DFT results

Q: What does PET-OMat-S (machine-learned potential) give for the (110) facet of Ru₂Ni₂Cu (space group I4/mmm) (5.5-Å-thick slab)?
A: The surface energy is 2.45 J/m2.